Calculated properties

1. Al1 Cu3 (Pmmn), freestanding 0.49-nm-diameter nanowire oriented along the [010] direction, a shorter than b, 8 atoms per repeat, as Al2Cu6, 300 K, current along the wire: DFT (r2SCAN) (remark: not checked against measurements; magnetic here, unlike the bulk, perhaps spuriously; another spin state competes) ballistic conductance (Fermi level shifted by -0.2 eV) 2.48 G₀, ballistic conductance (Fermi level shifted by -0.1 eV) 2.10 G₀, ballistic conductance (Fermi level shifted by +0.1 eV) 1.78 G₀, ballistic conductance (Fermi level shifted by +0.2 eV) 1.48 G₀